Q: What does hybrid DFT (HSE06) give for H4MgCdO4 (P1) (remark: doubtful: it includes the strain energy of another functional's geometry)?
A: The enthalpy of mixing ΔH_mix from the Cm end members H2CdO2 and H2MgO2 is 9.816 meV per atom.